First-principles data

| formula | symmetry | case | functional | frequency of the lowest Γ-point optical mode (negative values denote imaginary frequencies) [cm^-1] |
|---|---|---|---|---|
| cubic Al1 Co1 Ir1 Ti1 | F4̄3m, #216 | at 12 GPa | SevenNet-l3i5 (machine-learned potential) | 136.5 |